Computed values

SrCu4As2 (R-3m), (10-11) surface by r²SCAN+rVV10 => surface energy σ 1.02 J/m2
NbSe3 (P21/m), (20-1) surface by r²SCAN+rVV10 => surface energy σ 0.30 J/m2
(11-1) Mn3Pd7 surface (C2/m) by r2SCAN meta-GGA => surface energy σ 1.76 J/m2
(311) Os2NbGa surface (Fm-3m) by r2SCAN meta-GGA => surface energy σ 3.02 J/m2
(001) TaRu2 surface (Pnma) by r2SCAN meta-GGA => surface energy σ 2.87 J/m2
Zr2CS MAX phase (P63/mmc), (10-10) surface by DFT (PBEsol) => surface energy σ 1.94 J/m2
(111) AuCu3-type NpPd3 surface by r2SCAN meta-GGA => surface energy σ 1.41 J/m2
(102) KAgSn3 surface (I4mm) by r2SCAN meta-GGA => surface energy σ 0.45 J/m2
(111) Heusler ScPd2Al surface by r2SCAN meta-GGA => surface energy σ 1.59 J/m2
(113) UIr2Ge2 surface (P4/nmm) by r2SCAN meta-GGA => surface energy σ 1.51 J/m2
(010) ScHf2Sn surface (Cmcm) by r2SCAN meta-GGA => surface energy σ 1.25 J/m2
(111) Ca5Rh2 surface (C2/c) by r2SCAN meta-GGA => surface energy σ 0.66 J/m2